crystal  case  method  remark  ⁶⁷Zn quadrupolar coupling constant C_Q [MHz]
amorphous ternary oxide containing gallium and zinc in a mole ratio of 1 to 5  Zn atom (bonded to 5 O; to 4 O without the defect; 2.65 Å from the defect) at interstitial H (charge -1; as a hydroxyl; nearest metals Ga at 2.3 Å, Zn at 2.6 Å, Zn at 2.7 Å, Ga at 2.7 Å and Ga at 3.4 Å)  LAK on r2SCAN geometries  such values missed their lab check; a learned potential made the glass; metals trap two of the electrons, and in HSE06 such forms are almost never as stable as charge +1  -15.5